Al2CTe (R3m), (11-20) surface, 7.3 Å film
functional: LDA
remark: doubtful: it includes the strain energy of another functional's geometry
surface energy: 0.67 J/m2

FeSi-type ruthenium monosilicide (P213, cubic), (001) facet, 11.7 Å thick
functional: PET-OMat-S (machine-learned potential)
surface energy: 2.09 J/m2

FeB-type titanium monosilicide, (100) facet, 9.8 Å thick
functional: PET-OMAD-S (machine-learned potential)
surface energy: 2.50 J/m2

AuCu3-type YIn3, (111) facet, 10.5 Å thick
functional: LDA
remark: doubtful: it includes the strain energy of another functional's geometry
surface energy: 0.94 J/m2

Ti-W compound TiW3 (C2/m, monoclinic), (100) facet, 8.9 Å thick
functional: r2SCAN
surface energy: 3.17 J/m2

Ca-Ag-Zn compound CaAgZn (C2/m, monoclinic), (001) facet, 10.6 Å thick
functional: PET-OMat-S (machine-learned potential)
surface energy: 0.52 J/m2

InGaSb2 (indium gallium antimonide) (P3m1, trigonal), (11-20) facet, 6.8 Å thick
functional: PBE
surface energy: 0.33 J/m2

Ti-Co-Ni-Al compound TiCoNi2Al2 (Amm2, orthorhombic), (010) facet, 6.1 Å thick
functional: EAM (force field)
remark: doubtful: the cell's symmetry or starting geometry may have kept it from a lower structure
surface energy: 1.40 J/m2